DFT results

- C_Si close to the Si3N4–Si(001) interface, located in Si, interface 1 at a distance of 3.8 Å: HISS (remark: one site in one model; shallow levels aren't counted) stable charge state throughout the Si band gap 0.00 e